DFT results

NiAgCuAl5 [P3m1] by M06-SX → electronic DOS in a window of about ±0.2 eV centered on the Fermi energy 0.186 states/eV per atom
calcium iron silicide (CaFe2Si2) [I4/mmm, no. 139], uniaxial ε_[001] = -3%, ε_⊥ = 0 by HSE → electronic DOS in a window of about ±0.2 eV centered on the Fermi energy 0.351 states/eV per atom, spin polarization ratio near the Fermi energy -29.85 %, largest local spin magnetic moment μ_spin 1.440 μB
AuCu4Ni2 [P-1] by r²SCAN → electronic DOS in a window of about ±0.2 eV centered on the Fermi energy 0.500 states/eV per atom
Hg2SeSn2Te3 [C2/m, no. 12], with the lattice vectors of Pb2Sn2SeTe3 by r²SCAN → electronic DOS in a window of about ±0.2 eV centered on the Fermi energy 0.378 states/eV per atom
hafnium digermanide (HfGe2) [I4/mmm, no. 139] by WC → electronic DOS in a window of about ±0.2 eV centered on the Fermi energy 0.825 states/eV per atom, average Fermi velocity 4.689 10⁵ m/s
TaCoGa2 intermetallic [Cmcm, no. 63] by r²SCAN → electronic DOS in a window of about ±0.2 eV centered on the Fermi energy 0.441 states/eV per atom, polycrystalline shear modulus in the Voigt-Reuss-Hill approximation 72.10 GPa, VRH-averaged elastic modulus E 191.8 GPa, ν (Hill average) 0.330, polycrystalline longitudinal sound velocity 5.029 km s⁻¹, speed of sound (shear waves, polycrystal) 2.533 km s⁻¹
Ni3Cd intermetallic [Pmm2, no. 25], with the lattice vectors of Ni3Ag by HSEsol → electronic DOS in a window of about ±0.2 eV centered on the Fermi energy 0.295 states/eV per atom, spin polarization ratio near the Fermi energy -18.37 %, largest local spin magnetic moment μ_spin 0.909 μB
Ce2Cl5N2 [Cmmm, no. 65], at a pressure of 2 GPa by GGA-PBEsol (remark: doubtful) → electronic DOS in a window of about ±0.2 eV centered on the Fermi energy 0.960 states/eV per atom
Mg3VNi4 intermetallic [R-3m, no. 166] by GGA-PBEsol → electronic DOS in a window of about ±0.2 eV centered on the Fermi energy 0.799 states/eV per atom
calcium copper oxide (CaCuO2) [P2_1/m, no. 11], at a pressure of 4 GPa by LDA → electronic DOS in a window of about ±0.2 eV centered on the Fermi energy 0.253 states/eV per atom
chromium tungsten nitride (CrWN2) [Pmm2, no. 25], (001)-plane biaxial strain: +0.8% by r²SCAN → electronic DOS in a window of about ±0.2 eV centered on the Fermi energy 0.654 states/eV per atom, average Fermi velocity 3.228 10⁵ m/s, elastic strain energy 3.114 meV per atom, average in-plane stress (σ_xx + σ_yy)/2 (tensile > 0) 6.742 GPa
scandium monosilicide (ScSi) [Pnma, no. 62] by GGA-PBEsol → electronic DOS in a window of about ±0.2 eV centered on the Fermi energy 0.497 states/eV per atom, polycrystalline shear modulus in the Voigt-Reuss-Hill approximation 79.04 GPa, VRH-averaged elastic modulus E 190.8 GPa, ν (Hill average) 0.207, polycrystalline longitudinal sound velocity 7.882 km s⁻¹, speed of sound (shear waves, polycrystal) 4.790 km s⁻¹